## reaction GaF₃(g) + SiH₄(g) → Ga(SiH₃)F₂(g) + HF(g)
transition-state theory with Eckart tunneling on PBE0-D3(BJ)//ωB97X-D3(BJ) results
remark: not checked against measurements
log₁₀[k∞(100 °C)/(cm³ molec⁻¹ s⁻¹)]: -25.3
log₁₀[k∞(200 °C)/(cm³ molec⁻¹ s⁻¹)]: -22.6
log₁₀[k∞(300 °C)/(cm³ molec⁻¹ s⁻¹)]: -20.7
log₁₀[k∞(400 °C)/(cm³ molec⁻¹ s⁻¹)]: -19.4

## Gd-doped tetragonal (P42/nmc) ZrO₂ with Gd on 6.25% of cation sites and compensating vacancies on 1.56% of O sites, clamped to the polar phase's (111) plane at -1% biaxial strain, in its own lowest orientation, one quasi-random Zr30Gd2O63 cell
r2SCAN+rVV10 results
remark: not checked against measurements
min(apc, bpc, cpc): 5.087 Å
pseudocubic lattice parameter bpc, with apc ≤ bpc ≤ cpc: 5.100 Å
longest pseudocubic axis: 5.192 Å

## Cu interstitial in a-Zn₂SiO₄, charge +2, mean over cells
DFT (r2SCAN) results
remark: not checked against measurements; a learned potential made the glass; a lower path may be missing
overall barrier to travel 10 Å from the most stable position: 2.22 eV

## gas-phase DEA channel Pt(CO)₃(PH₃) + e⁻ → Pt(CO)₃⁻ + PH₃
PBE0-D3(BJ)//ωB97X-D3(BJ) results
remark: not checked against measurements
thermochemical threshold at 0 K: -0.68 eV

## glassy Hf₂Si₂O₅N₂, reaction Si-O + HF → Si-F + H-O of one molecule with one Si-O bond, at one 1.62 Å bond picked for a low transition state, with the attacked Si bonded to 3 O and 1 N, and the leaving O to 2 Si at an angle of 132° to the bond
PBE0-D3(BJ) on r2SCAN+rVV10 geometries results
remark: a learned potential made the glass
calculated zone-center band gap of the bare supercell before adding the molecule: 4.85 eV

## aqueous C6H5NO2, singlet, protonated at ring N; ligand, in any protonation state: picolinate
B3LYP-D4/C-PCM with no outer waters results
length of the N–H bond to the most positive H atom: 1.028 Å
vibrational zero-point energy: 273.9 kJ/mol

## N occupying the oxygen site in underdense a-InGaZnO₄ (ρ = 5.24 g cm⁻³), charge 0, with N bonded to Zn at 1.94 Å, Zn at 1.96 Å, In at 2.08 Å, In at 2.15 Å
DFT (r2SCAN) results
remark: a learned potential made the glass
atoms-in-molecules (AIM) charge on that nitrogen atom: -1.31 e

## otherwise H-passivated Ge(001)-2×1 surface, reaction SiH2CH3* → SiH* + CH4(g) (elimination from an adsorbed fragment; the group's CH3 leaves with one of its own H atoms) at the two atoms of one dimer (Ge-SiH2CH3 and Ge-H), 2.56 nm² cell
transition-state theory on RPBE//r2SCAN+rVV10 results
remark: not checked against measurements
base-10 logarithm of the rate constant (s⁻¹) at 300 °C, with the start of the path as the reference state: -10.4
base-10 logarithm of the rate constant (s⁻¹) at 400 °C, with the start of the path as the reference state: -6.9
base-10 logarithm of the rate constant (s⁻¹) at 500 °C, with the start of the path as the reference state: -4.3